Calculated properties

crystal & space group & case & method & remark & result \\
\hline
MgCd2PAs & #156 & - & PBE0 & - & computed largest spacing between adjacent energy levels near the Fermi level 1.605 eV; computed occupied-unoccupied gap 1.605 eV \\
InGaAl2N4 & Pm & neutral N vacancy (next to 3 Al and 1 Ga), 32-atom cell, from the pure elements & PBEsol & - & formation enthalpy 5.21 eV \\
HfSiC2 & R3m & (11-20) surface, 8.2 Å film & PBE & - & computed band gap 0.78 eV \\
Pt6Si3Ge & #12 & - & PBEsol & - & volume per atom 15.2 Å³/atom \\
Al2PAs & R3m & (11-20) surface, 9.9 Å film & PBE+D3 & - & electron affinity χ 4.43 eV \\
Na2LiF3 & P-3m1 & - & WC & - & computed band gap 6.66 eV \\
GaAl3PAs3 & #8 & (010) facet, film 10.0 angstroms in thickness & WC & - & ionisation energy 5.33 eV \\
CsKBr2 & - & (11-20) film, about 7 Å thick, with Na for the outermost Cs & PBEsol & - & average nearest-neighbor distance 3.026 Å; separation of the outermost nuclei along the surface normal 4.331 Å; nearest-neighbor distance between a substituted site and the rest of the film 2.857 Å \\
PbCdTe2 & #160 & 2D slab, 1L nanosheet & PET-OMat-S+D3(BJ) (machine-learned potential) & - & enthalpy of formation -0.05 eV atom⁻¹ \\
manganese aluminum boride MAB phase & #65 & Mo at the Mn position, 1 out of 10 & PBE & - & N(E) within ~0.4 eV of EF 0.558 states/eV per atom; spin polarization P close to the Fermi level 23.19 %; net magnetic moment of the simulation cell (spin only) 3.56 μ_B; maximum atom-resolved spin moment 0.591 μ_B \\
InBP2 & R3m & (11-20) surface, 3.7 Å film & PBE & - & ionisation energy 5.36 eV \\
RhCuAl2 & #123 & (110) facet, film 8.4 angstroms in thickness & LDA & - & N(E) within ~0.2 eV of EF 0.435 states/eV per atom \\
lanthanum yttrium oxide (LaYO3) & #164 & - & LDA & - & computed smallest direct gap 3.639 eV \\
CsNiCl3-type caesium cadmium bromide & - & (10-10) facet, film 19.8 angstroms in thickness & revTPSS & doubtful: it includes the strain energy of another functional's geometry & surface energy σ 0.06 J m⁻² \\
ScInSi2O7 & #5 & - & LDA & - & theoretical density 4.300 g/cm3; average nearest-neighbor distance 1.710 Å; cell parameter a 6.512 Å; unit-cell parameter b 8.499 Å; unit-cell edge length c 4.688 Å; conventional-cell β 102.5 ° \\
L12 NbZn3 & - & (111) facet, film 6.8 angstroms in thickness & PBE & - & work function Φ 4.09 eV \\